r²SCAN gives Nb$_2$Ti$_4$C$_3$N$_3$ [Pm, monoclinic] a density of states within about 0.4 eV of the Fermi energy of 0.316 states/eV per atom.